At the DFT-PBEsol level, Hf2NS [P63/mmc] shows a softest optical mode frequency at q = 0 (negative if unstable) of 77.45 cm-1, an e-ph resistivity at room temperature (I ∥ ab) of 20.39 μΩ-cm, a c-axis resistivity due to electron-phonon scattering at room temperature of 40.65 μΩ-cm, a λ$_{e}$-ph of 0.647 and an electron mean free path at room temperature of 4.738 nm.
At the PET-OMat-S (machine-learned potential) level, CoIrNb [P6$_{3}$/mmc] (under uniaxial strain of +3.6% in the [11-20] direction) shows a softest optical mode frequency at q = 0 (negative if unstable) of 73.22 cm-1.
According to DFT-PBEsol, rhombohedral AsCuRb5Sb [No. 160] (constrained to the Cs5CuSbAs lattice) has a softest optical mode frequency at q = 0 (negative if unstable) of 27.69 cm-1.
According to PET-OMat-S (machine-learned potential), AgAuSn$_{8}$ [C222] ((100) biaxial strain, ε$_{∥}$ = +2%, ε$_{⊥}$ = 0) has a softest optical mode frequency at q = 0 (negative if unstable) of 25.10 cm-1.